Simulation summary

InPb4Te5(100) (space group #139) (film 9.0 angstroms in thickness) was studied in DFT-PBEsol, where its mean nearest-neighbour distance equals 3.008 angstrom, its film thickness (nucleus to nucleus) equals 8.156 angstrom and its shortest interatomic distance equals 2.892 angstrom.